First-principles data

Crystal & System & Theory & Average N–Zn bond length (3 bonds of the defect N, 64-site supercell, single k-point) [Å] \\
\hline
Se1 Zn1 & substitutional N on the Se site complexed with substitutional In on the Zn site (N_Se–In_Zn), q = 0, C3v & PBEsol at r2SCAN's lattice & 1.993 \\